Computed values

Q: What does r2SCAN+rVV10 give for the reaction MoO2Cl2 → MoO2Cl* + Cl* at a full inhibitor layer of butylphosphonic acid (bound by BuPO3H2 → PC4H10O3* + H*; 2.8 per nm²), less one molecule per cell, on Co native oxide surface model: wurtzite CoO(0001), 5.7 OH/nm², all bridging (1.40 nm² cell) (remark: the inhibitors move aside, over an unknown barrier)?
A: The Bader charge of the reacting Co atom at the transition state is 1.23 e, the Bader charge of the reacting O atom at the transition state is -1.25 e, the Bader charge of the reacting Mo atom at the transition state is 2.60 e and the Bader charge of the reacting Cl atom at the transition state is -0.65 e.

Q: What does r2SCAN+rVV10 give for Mo(CO)6 adsorbed on Co(0001)-(1×1)-H with H in fcc sites (0.84 nm² cell)?
A: The adsorption-induced change in cell dipole moment, positive with the positive end outward is 0.03 e Å, the adsorption-induced change in work function, ΔW is -0.06 eV, the ZPE correction to the adsorption energy is 0.01 eV and the adsorption entropy ΔS$_{ads}$ at 250 °C and 1 bar, harmonic approximation is -162 J/(mol K).

Task: estimate the transition-state theory on optB88-vdW//r2SCAN+rVV10 result for the reaction MoO2Cl2 → MoO2Cl2* (between the inhibitors) at a full inhibitor layer of CF3C2H4SH (bound by CF3C2H4SH → C3H4SF3* + ½ H2; 5.9 per nm²), less one molecule per cell, on pristine Mo(110) (1.54 nm² cell, gas at 10 Pa) (remark: not checked against measurements; from a constrained structure, not a true saddle; the reference layer relaxed to a lower form; the top may be a constrained point on the way into the layer; with estimated vibrations).
Answer: log10(net TOF / s⁻¹) at 250 °C, without competing reactions -2.9, log10(net TOF / s⁻¹) at 400 °C, without competing reactions -2.4 and log10(net TOF / s⁻¹) at 550 °C, without competing reactions -2.0

Q: What does transition-state theory on optB88-vdW//r2SCAN+rVV10 (no better than guessing on published processes) give for the initial uptake of tricarbonyl(trimethylenemethane)ruthenium with no inhibitor on bare tetragonal W2N(001), of the β-Mo2N type versus amorphous SiO2 with 4.1 OH per nm² (precursor at 10 Pa) (remark: r2SCAN+rVV10 missed its lab check on sticking probabilities; first steps on ideal surfaces, not a film's selectivity; one patch of a glass that a learned potential made; the limits are for a further step that takes 1 s or no time; the reference surface relaxed to a lower form; the slab has a lower form; this approach missed its lab check on selectivity; uptake on W2N(001) may be too high)?
A: The lower bound of log10 of the W$_2$N(001)-to-SiO$_2$ uptake-rate ratio at 250 °C is 4.7, the lower bound of log10 of the W$_2$N(001)-to-SiO$_2$ uptake-rate ratio at 350 °C is 4.8, the upper limit of log10 of the uptake rate on W$_2$N(001) over that on SiO$_2$ at 250 °C is 6.9 and the upper limit of log10 of the uptake rate on W$_2$N(001) over that on SiO$_2$ at 350 °C is 8.7.

Q: What does HSE06-D3(BJ)//r2SCAN+rVV10 give for an inhibitor layer of benzoic acid (bound by PhCOOH + OH* → C7H5O2* + H2O) on amorphous HfO2 with 6.7 OH per nm² (1.19 nm² cell) (remark: r2SCAN+rVV10 missed its lab check on layers' densities and losses; one patch of a glass that a learned potential made)?
A: The saturation coverage θ$_{sat}$ (filled until no sites remain or further molecules gain over 1.0 eV less than the first) is 5.0 molecules per nm².

Q: What does transition-state theory on HSE06-D3(BJ)//r2SCAN+rVV10 (no better than guessing on published processes) give for the initial uptake of bis(acetylacetonato)dicarbonylruthenium with no inhibitor on a-Si$_3$N$_4$ with 4.3×10¹⁴ cm⁻² NH$_2$ and 4.3×10¹⁴ cm⁻² NH versus a-SiO$_2$ with 4.1×10¹⁴ cm⁻² OH (precursor at 10 Pa) (remark: r2SCAN+rVV10 missed its lab check on sticking probabilities; first steps on ideal surfaces, not a film's selectivity; one patch of a glass that a learned potential made; the limits are for a further step that takes 1 s or no time; the slab has a lower form; this approach missed its lab check on selectivity; uptake on Si3N4 may be too low; uptake on SiO2 is rough)?
A: The lower bound on log10 of the Si$_3$N$_4$:SiO$_2$ uptake-rate ratio at 150 °C is -7.7 and the upper limit of lg(R_Si$_3$N$_4$/R_SiO$_2$) at T = 150 °C is -0.8.

Q: What does transition-state theory on r2SCAN+rVV10 give for MoO2Cl2 adsorbed on a full inhibitor layer of (dimethylamino)trimethylsilane (bound by SiMe3(NMe2) + H* → SiC3H9* + C2H7N; 2.3 per nm²) on hydroxylated rutile SnO$_2$(110) with terminal and bridging OH at 4.7 and 4.7 per nm² respectively (1.29 nm² cell, gas at 10 Pa) (remark: not checked against measurements; sensitive to the slab's thickness; with estimated vibrations)?
A: The log₁₀ of the equilibrium fractional surface coverage of the undissociated molecule at 400 °C, reactions excluded is -10.5.

Task: estimate the transition-state theory on rev-vdW-DF2//r2SCAN+rVV10 result for the reaction MoO2Cl2 → MoO2Cl2* (between the inhibitors) at a full inhibitor layer of butanoic acid (bound by nPrCOOH → C4H7O2* + ½ H2; 5.6 per nm²), less one molecule per cell, on bare TiN(100) (1.78 nm² cell, gas at 10 Pa) (remark: not checked against measurements; from a constrained structure, not a true saddle; the adsorbed precursor is ionized, so this holds only at about one per cell; the product can fall back, so it assumes a further step that takes 1 s; the top may be a constrained point on the way into the layer; with estimated vibrations).
Answer: log10(net TOF / s⁻¹) at 250 °C, without competing reactions 0.3, log10(net TOF / s⁻¹) at 400 °C, without competing reactions -3.1 and log10(net TOF / s⁻¹) at 550 °C, without competing reactions -5.3

Q: What does r2SCAN+rVV10 give for the reaction O-[C3H9Si]* + Cu(dmap)2 → O-Cu(dmap)* + [C3H9Si]dmap (Cu(dmap)2 = bis(1-dimethylamino-2-propoxo)copper) at a full inhibitor layer of (dimethylamino)trimethylsilane (bound by SiMe3(NMe2) + H* → SiC3H9* + C2H7N; 2.8 per nm²) on amorphous SiO$_2$ with 4.1 OH/nm² (1.45 nm² cell) (remark: an unconfirmed saddle; one patch of a glass that a learned potential made; the slab has a lower form)?
A: The shorter reacting Si-O distance at the transition state is 1.75 Å, the longer of the two reacting Si-O distances at the TS is 2.15 Å, the shorter reacting Cu-O distance at the transition state is 1.94 Å, the longer of the two reacting Cu-O distances at the TS is 2.95 Å and the d(Cu–N) of the reacting pair at the TS is 2.14 Å.

Q: What does transition-state theory on rev-vdW-DF2//r2SCAN+rVV10 give for the reaction Al(iBu)3 → C12H26Al* + H* (by C-H scission; Al(iBu)3 = triisobutylaluminium) at a full inhibitor layer of aniline (bound by aniline → C6H6N* + ½ H2; 1.9 per nm²) on pristine Ru(0001) (1.57 nm² cell, gas at 10 Pa) (remark: not checked against measurements; assumes that the H is carried off; with estimated vibrations)?
A: The log10(net TOF / s⁻¹) at 150 °C, without competing reactions is -1.5, the log10(net TOF / s⁻¹) at 250 °C, without competing reactions is 1.3 and the log10(net TOF / s⁻¹) at 350 °C, without competing reactions is 2.3.

Q: What does transition-state theory on r2SCAN+rVV10 give for HfCl4 adsorbed on a full inhibitor layer of (tert-butyl)(dimethylamino)dimethylsilane (bound by SiMe2(tBu)(NMe2) → SiC8H20N* + ½ H2; 2.0 per nm²), less one molecule per cell, on pristine W(110) (1.48 nm² cell, gas at 10 Pa) (remark: not checked against measurements; with estimated vibrations)?
A: The log₁₀ of the equilibrium fractional surface coverage of the undissociated molecule at 250 °C, reactions excluded is 0.0.

Q: What does transition-state theory on optB88-vdW//r2SCAN+rVV10 give for the reaction MoO2Cl2 → MoO2Cl* + Cl* at a full inhibitor layer of acetic acid (bound by AcOH → C2H3O2* + ½ H2; 7.2 per nm²), less one molecule per cell, on bare Pt(111) (1.67 nm² cell, gas at 10 Pa) (remark: not checked against measurements; an inhibitor lifts off the surface, over an unknown barrier; from a constrained structure, not a true saddle; includes a rearrangement of the surface; the inhibitors move aside, over an unknown barrier; the top may be a constrained point on the way into the layer; with estimated vibrations)?
A: The Arrhenius parameter E$_a$ for the rate constant from the adsorbed state at 400 °C is 0.23 eV, the decadic logarithm of the rate coefficient in s⁻¹ for reaction out of the adsorbed state at 400 °C is 10.9, the base-10 logarithm of the reverse rate coefficient in s⁻¹ at 400 °C is 11.6 and the log10 of the site-normalised forward rate (s⁻¹) at 400 °C, reverse step neglected is 3.5.

Q: What does transition-state theory on optB88-vdW//r2SCAN+rVV10 give for HfCl4 adsorbed on a full inhibitor layer of pinacolborane (bound by HBpin + H* → BC6H12O2* + H2; 1.7 per nm²), less one molecule per cell, on amorphous Si3N4 with 4.3 NH2 and 4.3 NH per nm² (1.16 nm² cell, gas at 10 Pa) (remark: not checked against measurements; one patch of a glass that a learned potential made; the slab has a lower form; with estimated vibrations)?
A: The log₁₀ of the equilibrium fractional surface coverage of the undissociated molecule at 250 °C, reactions excluded is 0.0.

Q: What does transition-state theory on HSE06-D3(BJ)//r2SCAN+rVV10 give for the reaction HfCl4 → HfCl3* + Cl* at a full inhibitor layer of butanethiol (bound by BuSH + OH* → C4H9S* + H2O; 5.5 per nm²), less one molecule per cell, on hydroxylated wurtzite ZnO(0001), with 5.6 bridging OH per nm² (1.44 nm² cell, gas at 10 Pa) (remark: not checked against measurements; from a constrained structure, not a true saddle; in the adsorbed product the ligand only bridges to the surface; other bonds change too; the polar slab has an unscreened field; the top may be a constrained point on the way into the layer; the top of the way in, as none of the reaction's own was located; with estimated vibrations)?
A: The log10(net TOF / s⁻¹) at 150 °C, without competing reactions is -2.8, the log10(net TOF / s⁻¹) at 250 °C, without competing reactions is -2.5 and the log10(net TOF / s⁻¹) at 350 °C, without competing reactions is -2.2.

Q: What does transition-state theory on r2SCAN+rVV10 give for the reaction [C4H9O3P]H* + MoCl5 → [C4H9O3P]MoCl4* + HCl at a full inhibitor layer of butylphosphonic acid (bound by BuPO3H2 → PC4H10O3* + ½ H2; 5.2 per nm²) on bare cubic TaN(100), distorted (1.54 nm² cell, gas at 10 Pa) (remark: not checked against measurements; each molecule is taken to wait as the bound ion; the ideal slab's distortion is peculiar to this cell; with estimated vibrations)?
A: The base-10 logarithm of the reverse rate coefficient in s⁻¹ at 400 °C is 12.6 and the decadic logarithm of the reaction probability per incident molecule at 400 °C is -11.0.

Q: What does optB88-vdW//r2SCAN+rVV10 give for the reaction C6H11* + H2O → C6H12O + H* at a full inhibitor layer of 3-hexyne (bound by hexyne + H* → C6H11*; 2.7 per nm²) on amorphous WO$_3$ with an OH density of 4.1 nm⁻², as a model of native W oxide (1.46 nm² cell) (remark: r2SCAN+rVV10 missed its lab check on layers' densities and losses; an approximate top, which may be no true saddle; one patch of a glass that a learned potential made)?
A: The activation barrier from the adsorbed state is 2.19 eV and the apparent activation energy relative to the separated reactants is 1.73 eV.

Task: estimate the HSE06-D3(BJ)//r2SCAN+rVV10 result for tetrakis(ethylmethylamido)hafnium adsorbed on Si(110):H with one Si–H bond per top-layer atom (1.25 nm² cell) (remark: not checked against measurements; crowded by its periodic images).
Answer: energy change on adsorption of the intact molecule (negative if bound) -0.89 eV

Q: What does optB88-vdW//r2SCAN+rVV10 give for the reaction O-H* + RuO4 → O-RuO3(OH)* on amorphous Al$_2$O$_3$ with 7.2 OH/nm² (1.11 nm² cell) (remark: r2SCAN+rVV10 missed its lab check on barriers; one patch of a glass that a learned potential made; the slab has a lower form)?
A: The apparent activation energy relative to the separated reactants is 0.59 eV.

Task: estimate the transition-state theory on rev-vdW-DF2//r2SCAN+rVV10 result for the reaction AlMe3 → AlMe2* + Me* (AlMe3 = trimethylaluminium) on disordered RuO2 layer on Ru(0001), with 3.8 OH per nm² (a model of ruthenium's native oxide) (1.57 nm² cell, gas at 10 Pa) (remark: this method missed its lab check on sticking probabilities; a lower, reacted state exists; includes a change of the surface's moments; includes a rearrangement of the surface; its electronic state is in doubt; no saddle was found; one patch of a glass that a learned potential made).
Answer: log10 of the site-normalised forward rate (s⁻¹) at 250 °C, reverse step neglected 4.4

Q: What does transition-state theory on r2SCAN+rVV10 give for the reaction HfCp(NMe2)3 → Hf(C5H5)(NMe2)2* + NMe2* (HfCp(NMe2)3 = (cyclopentadienyl)tris(dimethylamido)hafnium) at a full inhibitor layer of isopropanol (bound by iPrOH → C3H7O* + ½ H2; 3.4 per nm²) on pristine Cu(111) (1.48 nm² cell, gas at 10 Pa) (remark: not checked against measurements; the inhibitors move aside, over an unknown barrier; with estimated vibrations)?
A: The log10(ν / s⁻¹) of the reaction out of the adsorbed state at 250 °C is 9.8 and the decadic logarithm of the rate coefficient in s⁻¹ for reaction out of the adsorbed state at 250 °C is -12.8.

Task: estimate the optB88-vdW//r2SCAN+rVV10 result for the reaction Hf(NEtMe)4 → C12H31HfN4* + H* (by C-H scission; Hf(NEtMe)4 = tetrakis(ethylmethylamido)hafnium) on adsorbate-free (010) face of NiSi (Miller indices referred to the Pnma cell with b shortest) (2.26 nm² cell) (remark: r2SCAN+rVV10 missed its lab check on barriers; the slab has a lower form).
Answer: activation barrier from the adsorbed state 1.10 eV and apparent activation energy relative to the separated reactants -1.42 eV

Q: What does r2SCAN+rVV10 give for tricarbonyl(trimethylenemethane)ruthenium adsorbed on a full inhibitor layer of aniline (bound by aniline → aniline*; 1.3 per nm²), less one molecule per cell, on pristine Ir(111) (1.59 nm² cell)?
A: The shortest adsorbate–surface C–Ir distance (C of the adsorbate, Ir of the surface) is 2.00 Å, the shortest adsorbate–surface Ru–Ir distance (Ru of the adsorbate, Ir of the surface) is 2.50 Å, the precursor Ru height relative to the top of the undisturbed layer (highest heavy atom) is -0.1 Å and the Bader charge of the adsorbate is -0.60 e.

Task: estimate the transition-state theory on HSE06-D3(BJ)//r2SCAN+rVV10 result for the reaction [C6H5N]H* + Hf(NMe2)4 → [C6H5N]Hf(NMe2)3* + HNMe2 (Hf(NMe2)4 = tetrakis(dimethylamido)hafnium) at a full inhibitor layer of aniline (bound by aniline + OH* → C6H6N* + H2O; 3.3 per nm²), less one molecule per cell, on hexagonal-phase La$_2$O$_3$(0001) hydroxylated to 10.0 OH groups/nm² (1.20 nm² cell, gas at 10 Pa) (remark: not checked against measurements; the slab has a lower form; the surface has many forms, and lower ones may exist; with estimated vibrations).
Answer: Arrhenius parameter E$_a$ for the rate constant from the adsorbed state at 250 °C 1.23 eV, decadic logarithm of the rate coefficient in s⁻¹ for reaction out of the adsorbed state at 250 °C -1.2, base-10 logarithm of the reverse rate coefficient in s⁻¹ at 250 °C 13.0 and decadic logarithm of the reaction probability per incident molecule at 250 °C -11.5

Q: What does transition-state theory on HSE06-D3(BJ)//r2SCAN+rVV10 give for the reaction MoO2(acac)* + H2 → MoHO2* + Hacac on amorphous TiO$_2$ carrying chemisorbed O-MoO$_2$(acac)* (from MoO$_2$(acac)2 + O-H*, Hacac eliminated), 4.1 OH per nm² (1.46 nm² cell, gas at 10 Pa) (remark: not checked against measurements; a higher saddle may lie on the way; one patch of a glass that a learned potential made; the precursor's own reaction is doubtful)?
A: The Arrhenius parameter E$_a$ for the rate constant from the adsorbed state at 250 °C is 1.53 eV, the decadic logarithm of the rate coefficient in s⁻¹ for reaction out of the adsorbed state at 250 °C is -3.0, the base-10 logarithm of the reverse rate coefficient in s⁻¹ at 250 °C is 5.6 and the decadic logarithm of the reaction probability per incident molecule at 250 °C is -16.3.